[r²SCAN] diffusion of the Ti self-interstitial along the (011) twin boundary in C54 TiSi2, with a the shortest axis and c the longest (remark: not checked against measurements; a path might leave an antisite behind): migration barrier in the easiest direction minus the bulk's, plus the segregation energy = -1.31 eV